DFT results

Task: estimate the transition-state theory on r²SCAN+rVV10 result for the reaction Ru(tmm)(CO)3 → Ru(tmm)(CO)2* + CO (Ru(tmm)(CO)3 = tricarbonyl(trimethylenemethane)ruthenium) on amorphous HfO$_{2}$ with a surface F density of 6.7 nm⁻² (1.19 nm² cell, gas at 10 Pa) (remark: this method missed its lab check on sticking probabilities; one patch of a glass that a learned potential made; the slab has a lower form).
Answer: Arrhenius activation energy at 250 °C, relative to the adsorbed state 1.69 eV, log10 of the frequency factor for reaction of the adsorbed molecule in s⁻¹ at 250 °C 12.8, log10 of the surface reaction rate constant relative to the adsorbed state, k in s⁻¹, T = 250 °C -3.5, log10 of the backward rate constant (s⁻¹) at 250 °C 11.7 and decadic logarithm of the reaction probability per incident molecule at 250 °C -11.9